DFT results

compound, space group, case, functional, calculated electronic band gap [eV]
Cd2SeTe, No. 160, "under biaxial strain of +2.4% in the (0001) plane, other dimensions fixed", GLLB-SC, 0.7
Cu4GaAl7, R3m, -, r2SCAN meta-GGA, 0.0
TiCoNiAl, No. 99, -, DFT-LDA, 0.0
CdIn, Pmmn, -4.5% biaxial strain in the (001) plane, GGA-PBEsol, 0.0
BaAlSn, No. 187, -, rSCAN, 0.0
Li2CdZnF6, R3, -, HSE06@PBE, 6.3
Co4GeSi3, No. 4, with the lattice vectors of Pt4GeSi3, SCAN, 0.0
GaAlN2, No. 160, -, r2SCAN meta-GGA, 3.2